First-principles data

Calculations on a Si dangling bond backed by three Si atoms near the interface of SiO2 on Si0.75Ge0.25(001) under strain to Si (0.8 Å into the Si0.75Ge0.25 from interface 2, total charge 0, reaction: Si-H + NH3 → Si-NH2 + H2) with r²SCAN+rVV10 (remark: one path at one site in one model; not checked against measurements) yield a forward activation energy of 1.03 eV, a reverse barrier of 0.96 eV and a reaction energy of 0.07 eV.
With HSE06 ΔSCF on r²SCAN+rVV10 geometries, we obtain for a Mo atom (bonded to 2 O and 2 Cl, and to 2 O of the surface) of intact adsorbed MoO2Cl2 on hydroxylated (-111) facet of m-HfO2 bearing 2.3 terminal and 2.3 bridging OH groups plus 2.3 adsorbed H2O per nm² (coverage 0.76 per nm²) (remark: its lab check passed, but had no case like this; its calibration, in a metal, may not carry over; a bond of the surface opens; less sure, as electrons probably drifted into a level that the hole pulls down; functionals disagree widely; less sure for a transition metal in a compound) a Mo 3d5/2 core-level binding energy (CLBE, from the surface's pre-adsorption vacuum level, aligned to one measured peak) of 238.39 eV.
Calculations on a lone Mo adatom at a step of Ag(100) whose edge runs along a close-packed row with transition-state theory on RPBE with r²SCAN+rVV10's prefactor (remark: the same calculation in r2SCAN+rVV10 missed its lab check on barriers; the adatom is metastable, as it's lower once it enters or rearranges the surface) yield a rate constant k(25 °C) per path for terrace hops of 92000 s⁻¹, a rate constant k(100 °C) per path for terrace hops of 2.9e+06 s⁻¹, a rate constant k(250 °C) per path for terrace hops of 1.5e+08 s⁻¹ and a rate constant k(400 °C) per path for terrace hops of 1.3e+09 s⁻¹.
With optB88-vdW//rev-vdW-DF2, we obtain for SiH2CH3 adsorbed on Co/Si-terminated CoSi(100) precovered with 1.9 (EtCp) per nm² (1.56 nm² cell) (remark: the same calculation in rev-vdW-DF2 missed its lab check on clean surfaces) a ΔE_f (vs. CH4(g), SiH4(g), H2(g)) of -0.92 eV.